First-principles data

* MgNi2TeO6 (No. 146): r2SCAN+U volume 10 Å³/atom
* Ra4Ba2Au3As3 (No. 139): r2SCAN+rVV10 computed band gap 0.9 eV
* AuAsO4 (No. 15): r²SCAN volume 15 Å³/atom
* SrFeScO4 (No. 31): r2SCAN+U+rVV10 volume 15 Å³/atom
* Gd2CI (No. 166): r²SCAN net magnetic moment 3.7 μB/atom
* ZnMnS2 (No. 156): r²SCAN volume 20 Å³/atom
* BaSi5PN9 (No. 31): r²SCAN formation energy -1.2 eV/atom
* CsIn4Br5 (I4): r2SCAN+rVV10 formation energy -0.9 eV/atom